DFT results

r²SCAN predicts that interstitial He in Al3Sc (space group #221) (most stable site, He next to 6 Al) has a vibrational energy ħω of He in the fixed host (lowest of three modes) of 67 meV, a vibrational energy ħω of He in the fixed host (middle of three modes) of 67 meV and a vibrational energy ħω of He in the fixed host (highest of three modes) of 67 meV.

r²SCAN+rVV10 gives the reaction NH2* + H* → NH3(g) (recombinative desorption) at two neighbouring top atoms (Ga-NH2 and Ga-H) on GaN (0001) (otherwise H-covered, in-plane strain: −1.5%) (H on three top atoms in four, 1.02 nm² cell) (remark: not checked against measurements; the surface rearranged as it relaxed) a reaction energy (to the separated products) of 2.94 eV, a reaction energy (to the adsorbed products, before desorption) of 1.28 eV and a desorption energy of the gaseous product of 1.66 eV.

harmonic transition-state theory on RPBE//rev-vdW-DF2 gives H–N bond scission in adsorbed NH to give adatoms on Mo(110) precovered with NH at 12.5 nm⁻² (1.12 nm² cell) (remark: the layer rearranges into a higher form than its reference, and a lower one may exist) a log10 of the forward rate constant in s⁻¹ (200 °C) of -0.1, a log10 of the forward rate constant in s⁻¹ (300 °C) of 2.2 and a log10 of the forward rate constant in s⁻¹ (400 °C) of 3.9.

RPBE ΔSCF on r²SCAN+rVV10 geometries predicts that a surface Co atom (bonded to 9 Co, and to C of the adsorbate; 0.1 Å above the adsorbate-free surface's top heavy atom; one of 6 alike) beside reacted AlMe3 (split into CH3Al (on Co) and 2 × CH3 (on Co)) on adsorbate-free Co(0001) (coverage 1.19 per nm²) (remark: its lab check passed, but had no case like this; other products may be lower; about the mean of a spin-split line) has a core-level Co 2p3/2 binding-energy shift (relative to the substrate's own line) of -0.10 eV.